Computed values

[r2SCAN+SOC] B2 ruthenium monosilicide, Zn atom occupying a Ru lattice site, 1 of 16 replaced: density of electronic states g(E) within roughly 0.4 eV on either side of the Fermi level = 0.201 states/eV per atom
[r2SCAN] CaNb3O8 [Cm]: density of electronic states g(E) within roughly 0.4 eV on either side of the Fermi level = 0.255 states/eV per atom
[r2SCAN] As1 Ga3 N1 P1 [Cm, no. 8]: density of electronic states g(E) within roughly 0.4 eV on either side of the Fermi level = 0.022 states/eV per atom
[OFR2] Al1 In1 La2 Pd4 [P-3m1, no. 164], Cd atom occupying an In lattice site, 1 of 4 replaced: density of electronic states g(E) within roughly 0.4 eV on either side of the Fermi level = 0.531 states/eV per atom
[BEEF-vdW] B1 La1 Ni4 [P-31m, no. 162], P atom occupying a B lattice site, 1 of 6 replaced: density of electronic states g(E) within roughly 0.4 eV on either side of the Fermi level = 0.617 states/eV per atom
[vdW-DF3-opt1] Sn7GeSi6 [R3m]: density of electronic states g(E) within roughly 0.4 eV on either side of the Fermi level = 0.159 states/eV per atom
[r2SCAN+D3(BJ)-ATM] Au3 Zr1 [Pmmn, no. 59]: density of electronic states g(E) within roughly 0.4 eV on either side of the Fermi level = 0.439 states/eV per atom
[PBEsol] Ga1 Mo1 Ni14 [P4/mmm, no. 123], neutral Ni-site vacancy (site 2 of 5), 32 atoms per supercell: density of electronic states g(E) within roughly 0.4 eV on either side of the Fermi level = 1.297 states/eV per atom, spin polarization ratio near the Fermi energy = -36.27 %, net spin magnetic moment per cell = 9.296 Bohr magnetons, largest atomic spin magnetic moment = 0.703 Bohr magnetons
[LDA] Pd15AuIn4 [P4/mmm], neutral Pd vacancy (site 5 of 6), 40-atom cell: density of electronic states g(E) within roughly 0.4 eV on either side of the Fermi level = 0.805 states/eV per atom
[PBEsol] Pd9ZnBi2 [P4/mmm], neutral Zn-on-Pd antisite (site 4 of 4), 24-atom cell: density of electronic states g(E) within roughly 0.4 eV on either side of the Fermi level = 0.399 states/eV per atom
[PBEsol] Ag2 Ba5 Sn1 [Fmmm, no. 69], neutral Ag self-interstitial, 32 atoms per supercell: density of electronic states g(E) within roughly 0.4 eV on either side of the Fermi level = 0.911 states/eV per atom
[revTPSS] 2H-niobium disulphide, Br atom occupying a S lattice site, doped with 25% bromine: density of electronic states g(E) within roughly 0.4 eV on either side of the Fermi level = 0.433 states/eV per atom